{"compound": "amorphous In-Ga-Zn-O (In:Ga:Zn = 2:1:1)", "system": "H on metal at an O vacancy holding two H (charge +2)", "method": "LAK on r²SCAN geometries", "remark": "such values missed their lab check, which had only other elements; a learned potential made the glass; some sites include a lasting rearrangement of the glass", "unsigned quadrupolar coupling C_Q of the ²H nucleus, average of 8 sites [MHz]": 0.050, "lowest absolute value of C_Q(²H) across 8 sites [MHz]": 0.027, "maximum magnitude of the ²H quadrupolar coupling constant C_Q over 8 sites [MHz]": 0.086, "site-to-site variation in the absolute ²H quadrupole coupling constant C_Q (1σ, 8 sites) [MHz]": 0.025}
{"compound": "single In_Co defect in the first atomic layer of CoSi2(110) (Co/Si termination)", "system": "In relaxes off the site", "method": "rev-vdW-DF2", "signed vertical distance of In above the clean slab's top atoms [angstrom]": 1.05, "off-centre displacement of the indium atom [angstrom]": 1.05, "In–Si nearest-neighbour distance [angstrom]": 2.80, "QTAIM charge of In [e]": 0.27, "largest shift in a host atom's position [angstrom]": 0.35}
{"compound": "AlAs (F-43m) with Si on 3.12% of the As sites (6.8×10²⁰ cm⁻³)", "system": "periodic array of neutral dopants, at the undoped r2SCAN lattice, no spin-orbit coupling", "method": "LAK on r²SCAN geometries", "remark": "not checked against measurements", "scattering potential of the dopant for valence band holes (product of cell volume and r.m.s. matrix element, wave vector change 0.55 Å⁻¹, 0.17 eV from the band edge) [eV Å³]": 100}
{"compound": "Ta-N bond rupture in aqueous solution for the cluster TaO(OH)2-NHTaO(OH)2 (model of the oxidized Ta nitride surface) attacked by HO2⁻ with its O-O bond left intact", "system": "3 further explicit waters, etchant at 1 mol/L, a path on which the metal first binds the new group", "method": "PBE0-D3(BJ)/SMD//B3LYP-D4", "remark": "this method missed its lab check; the change with temperature is unreliable; the metal has fewer neighbors than in many solids, so may react far more easily than its film; the metal may hold too few waters; ωB97M-V's barriers on metals are below measured ones; forms with a further bridge, which can be much lower, were left out", "log10 of the reaction rate per bond in 1/s from the Eyring equation at 80 °C with 1 M etchant": 3.3}
{"compound": "H diffusion into the Ni/Si-terminated NiSi(010) surface", "system": "axes b < a < c, the most weakly bound atom of an adsorbed layer of 10.4 H atoms/nm² (6 per cell), with the others left on the surface, from its most stable site up to 2.15 Å deep to that 2.15 to 4.3 Å deep", "method": "r²SCAN+rVV10 on rescaled rev-vdW-DF2 geometries", "remark": "not checked against measurements; not the effective barrier, as the route passes a lower minimum that would trap the atom", "transition-state energy relative to the initial state, excluding zero-point energy [eV]": 0.31}
{"compound": "gas-phase protolysis Co(tmeda)Cl2 + (CH3)3CNH2 → Co((CH3)3CNH)(tmeda)Cl + HCl", "system": "tmeda: tetramethylethylenediamine", "method": "collision-limit rate theory on ωB97M-V//ωB97X-D3(BJ)", "remark": "this method missed its lab check on rates; no saddle was found, and the real rate may be far lower", "log10 of an upper limit on the reaction probability per collision at 100 °C in the high-pressure limit": -19.6, "log10 of an upper limit on the reaction probability per collision at 200 °C in the high-pressure limit": -15.9, "log10 of an upper limit on the reaction probability per collision at 300 °C in the high-pressure limit": -13.4, "log10 of an upper limit on the reaction probability per collision at 400 °C in the high-pressure limit": -11.7}
{"compound": "H solute at the Al Σ5(210)[001] STGB (fcc)", "system": "interstitial, 2.8 solute atoms per nm²", "method": "r2SCAN", "minimum H-Al internuclear distance [angstrom]": 1.79, "grain boundary expansion relative to the clean boundary, measured along the boundary normal [angstrom]": 0.11}
{"compound": "cubic Mo3Si", "space_group": "Pm-3n, cubic", "system": "interstitial Br atom, most stable site, Br next to 1 Si and 3 Mo, host Si displaced off the lattice sites, Br taken from Br2 gas", "method": "PBEsol on rescaled r²SCAN geometries", "remark": "not checked against measurements; the small cell strains the interstitial, raising its energy", "E_sol (no ZPE) [eV]": 9.46, "energy of dissolution (r2SCAN ZPVE included) [eV]": 9.50}
{"compound": "Pd(111) with 1.0 Br per nm² on its terrace", "system": "etch step *Pd + *Br → PdBr(g) (the Pd is an adatom, and takes Br from the terrace), 1.05 nm² cell", "method": "RPBE//r²SCAN+rVV10", "remark": "not checked against measurements; a higher saddle may lie on the way; its electronic state is in doubt; the open-shell product is less sure", "Ea,overall (largest rise from any state to a later one, incl. desorption) [eV]": 2.07}
{"compound": "bare (110)-oriented tantalum surface", "system": "C atom (in C2H5Zn; bonded to 3 H and C) of reacted ZnEt2 (split into C2H5Zn (on Ta) and C2H5 (on Ta)), coverage 0.81 per nm²", "method": "PBEsol ΔSCF on r²SCAN+rVV10 geometries", "remark": "its lab check passed, but had no case like this; other products may be lower; a charge-transfer final state, so the main line may lie higher", "binding energy of the C 1s photoemission line (zero at the Fermi level, calibrated using one measured line) [eV]": 284.38}
{"compound": "a-SiC:H (42 at.% H, Si40C44H60)", "system": "reaction Si-H + HBr → Si-Br + H2 of one molecule with one Si-H bond, at one 1.48 Å bond picked as typical, with the attacked Si bonded to 1 H, 1 C and 2 Si, and the leaving H to 1 Si", "method": "transition-state theory on r²SCAN+rVV10", "remark": "not checked against measurements; the glass is a bond-switching model; other bonds change too; may be several orders of magnitude too high; the highest of 2 saddles; the molecule is no longer intact at the start; a higher saddle may lie on the way; no tunnelling or back reaction", "intrinsic rate constant at 25 °C with the molecule in place at the bond (log10 of the value in s⁻¹)": -20.5}
{"compound": "bare C54-TiSi2(001)", "system": "recoil ejection of Si from the surface, kick along the outward normal to the Si atom, which has 4 Si-Ti and 3 Si-Si bonds to the surface and is outermost, 1.57 nm² cell at 0 K", "method": "r²SCAN molecular dynamics", "remark": "not checked against measurements", "recoil energy threshold [eV]": 5.79, "ratio of the threshold recoil energy Tth to the fixed-atom removal energy E_rem": 1.07}
{"compound": "bare Cu2O(111)", "system": "reaction Cu* + HCl(g) + 2 NH3(g) → Cu vacancy holding 1 H + CuCl(NH3)2(g) at a top Cu atom (originally bonded to 1 O), 1.24 nm² cell", "method": "RPBE//r²SCAN+rVV10", "remark": "not checked against measurements; its electronic state is in doubt", "total reaction energy per atom removed [eV]": -0.86}
{"compound": "interstitial H near the interface of ZrO2/SiO2 on Si(001)", "system": "1.0 Å into the amorphous ZrO2 from interface 3, the second interface of SiO2 with ZrO2, bonded to 1 O at charge +1, bonded to 2 Zr at charge -1, Fermi level at the VBM of Si, against H2 molecules", "method": "HSE06", "remark": "one site in one model; the H stays a proton, with its electrons on the stack's own atoms; not checked against measurements", "ΔEf, charge state 0 [eV]": 1.74}
{"compound": "bare (110)-oriented molybdenum surface", "system": "C atom (in C8H20N2Si; bonded to 2 H, N and C; C-N 1.49 Å, C-C 1.52 Å) of reacted SiH2(NEt2)2 (split into C8H21N2Si (on Mo) and H (on Mo)), coverage 0.65 per nm²", "method": "r²SCAN on r²SCAN+rVV10 geometries", "remark": "other products may be lower", "ground-state QTAIM charge of C [e]": 0.38, "C Bader charge (core-hole state, incl. hole charge) [e]": -0.75, "adsorbate Bader electron gain in the core-hole state (overstates charge transfer)": 0.58}
{"compound": "thermal ALD of NiAl on Al-terminated NiAl(100) from Ni(Me-amd)2, then Al(CH3CH(CH2)CH3)3", "system": "doses: 10 Pa for 2 s then 100 Pa for 10 s, with 5 s purges, Me-amd: N,N'-dimethylacetamidinate", "method": "a mean-field microkinetic model on r²SCAN+rVV10//rev-vdW-DF2 (worse than guessing on published processes)", "remark": "this model missed its lab check; growth from the precursor alone may be false; the precursor already loosens a ligand as it lands; the model has no sink for the precursor's carbon, so any that stays limits growth; saturation is unsure, as dense layers rebuild the surface; unlimited, CVD-like growth from an endless supply of gas, off the film's composition, with solid C favoured; the co-reactant alone keeps depositing its own metal", "net Al growth per cycle at 100 °C [atoms/nm²]": 1.9, "net Ni growth per cycle at 100 °C [atoms/nm²]": 0.62}